First-principles data

CuNiCo(110) surface (space group I4mm, #107), 7.1 Å film / r2SCAN meta-GGA / WF: 4.56 eV
RuRh (space group C2/m), (001) surface, 16.5 Å film / rev-vdW-DF2 / WF: 5.30 eV
AlIr, (110)-oriented film, about 11 Å thick / MS2 / WF: 5.15 eV
NbTaC2(11-20) surface (space group P-6m2, #187), 3.7 Å film / GGA-PBEsol / WF: 4.04 eV
WGeSi(100) surface (space group I4mm, #107), 6.5 Å film / r2SCAN meta-GGA / WF: 4.93 eV
Nb3TaC4(11-20) surface (space group R-3m, #166), 7.9 Å film / GGA-PBEsol / WF: 3.93 eV
naquite (iron monosilicide), (001) facet, 4.4 Å film / optB88-vdW / WF: 4.45 eV
Al2Tl2AuCo(11-20) surface (space group R-3m, #166), 8.4 Å film / GGA-PBE / WF: 4.26 eV
Ni9PtFe2(0001) surface (space group P-3m1, #164), 12.4 Å film / GGA-PBE / WF: 5.04 eV
CdSnSbBi(11-20) surface (space group R3m, #160), 7.0 Å film / PBE+D3(BJ) / WF: 4.40 eV
NiAl2 (space group Immm), (001) surface, 4.0 Å film / DFT-LDA / WF: 4.02 eV
orthorhombic nickel monosilicide(001) surface (space group Pnma, #62), 13.7 Å film / vdW-DF-C09 / WF: 4.35 eV; vs observed: NiSi (Pnma): work function = 4.82 eV
InGaN2(11-20) surface (space group R-3m, #166), 9.5 Å film / GGA-PBE / WF: 4.71 eV
NbTiN2(001) surface (space group I4_1/amd, #141), 10.7 Å film / optB86b-vdW / WF: 3.32 eV
Ni2CoSi6(100) surface (space group Immm, #71), 7.5 Å film / r2SCAN meta-GGA / WF: 5.03 eV
SnSi2CGe2(010) surface (space group Imm2, #44), 7.7 Å film / GGA-PBE / WF: 4.90 eV